DFT results

compound  symmetry  method  remark  energy of mixing from Al2S2ClBr and Al2S2IBr in the Cm structure [meV/atom]
ordered AlSI0.25Cl0.25Br0.5  P1, triclinic  r²SCAN+D4  doubtful: it includes the strain energy of another functional's geometry  -1.877